According to DFT-r2SCAN, a neutral Ge vacancy in Nd2GeO5 (P21/c) (Ge-rich) has a formation enthalpy of 8.41 eV.

According to DFT-r2SCAN, the neutral point defect Vac_Co in hexagonal SrCo2Al9 (P6/mmm) (Co-rich limit) has a formation enthalpy of 2.24 eV.

At the r2SCAN+rVV10 level, the neutral point defect Vac_Se in monoclinic ordered Mg0.5Zn0.5Se (Cm) (2a site (0.93, 0, 0.32), Se-rich conditions) shows a formation enthalpy of 4.03 eV.

According to DFT-r2SCAN, a neutral Cu vacancy in CuGa2O(SeO3)3 (Pmna) (Cu-rich) has a formation enthalpy of 2.79 eV.

At the r2SCAN+rVV10 level, the neutral point defect Vac_Cd in rhombohedral ordered Mg0.5Cd0.5Te (R3m) (Cd-rich limit) shows a formation enthalpy of 3.19 eV.

According to DFT-r2SCAN, the neutral point defect Vac_C in epsilon-Fe2N-type ditungsten carbide (Wyckoff position 2d (1/3, 2/3, 0.5), C-rich conditions) has a formation enthalpy of 0.05 eV.

According to DFT-r2SCAN, the neutral point defect Vac_O in orthorhombic SrAlO(BO3) (Pccn) (8e site (0.03, 0.54, 0.72), under O-rich conditions) has a formation enthalpy of 6.24 eV.

According to DFT-r2SCAN, the neutral point defect Vac_Gd in hexagonal GdPtP (P-6m2) (Gd-rich limit) has a formation enthalpy of 4.61 eV.

According to DFT-r2SCAN, the neutral point defect Vac_Zn in tetragonal ScZn12 (I4/mmm) (Wyckoff position 8f (0.25, 0.25, 0.25), in the Zn-rich limit) has a formation enthalpy of 0.57 eV.

At the DFT-r2SCAN level, the neutral point defect Vac_As in chalcopyrite cadmium silicon arsenide (As-rich limit) shows a formation enthalpy of 2.68 eV.

According to DFT-r2SCAN, the neutral point defect Vac_Sr in trigonal Sr5Nb4O15 (P-3c1) (Wyckoff position 4d (1/3, 2/3, 0.03), Sr-rich conditions) has a formation enthalpy of 9.44 eV.

At the DFT-r2SCAN level, the neutral point defect Vac_Fe in rhombohedral ScFe6Ge4 (R-3m) (Fe-rich limit) shows a formation enthalpy of 1.12 eV.

At the r2SCAN+U level, the neutral point defect Vac_As in triclinic ferric arsenate (FeAsO4) (P-1) (As-rich limit) shows a formation enthalpy of 8.48 eV.

At the DFT-r2SCAN level, a neutral Nb vacancy in Nb5N6 (P63/mcm) (site 4d at 1/3 2/3 0, Nb-rich) shows a formation enthalpy of 1.42 eV.

According to DFT-r2SCAN, the neutral point defect Vac_O in ferroelectric lithium niobate (O-rich limit) has a formation enthalpy of 6.36 eV.

According to r2SCAN+rVV10, a neutral In vacancy in InSbSe2 (R-3m) (In-rich) has a formation enthalpy of 0.28 eV.

According to DFT-r2SCAN, the neutral point defect Vac_B in orthorhombic Ti3B4 (Immm) (4i site at (0, 0, 0.44), B-rich conditions) has a formation enthalpy of 3.68 eV.

According to DFT-r2SCAN, the neutral point defect Vac_Mn in L21 Pd2MnIn (Mn-rich limit) has a formation enthalpy of 1.50 eV.

At the DFT-r2SCAN level, the neutral point defect Vac_Sn in CuAl2-type iron distannide (Sn-rich limit) shows a formation enthalpy of 1.17 eV.

At the DFT-r2SCAN level, a neutral O vacancy in Lu2GeO5 (P21/c) (site 4e at 0.4 0.68 0.49, O-rich) shows a formation enthalpy of 3.94 eV.

According to DFT-r2SCAN, the neutral point defect Vac_In in Rh2O3(III)-type indium(III) oxide (8c site (0.0, 0.24, 0.82), under In-rich conditions) has a formation enthalpy of 9.13 eV.

At the DFT-r2SCAN level, a neutral S vacancy in Sr(SCN)2 (C2/c) (S-rich) shows a formation enthalpy of 1.48 eV.

At the DFT-r2SCAN level, the neutral point defect Vac_Ru in B20 RuGe (Ru-rich limit) shows a formation enthalpy of 0.66 eV.

According to DFT-r2SCAN, a neutral Sc vacancy in La2ScTaO7 (Imma) (Sc-rich) has a formation enthalpy of 13.30 eV.